DFT results

MgBeSe2 [I-42d] | HSE06 | calculated smallest direct gap 3.684 eV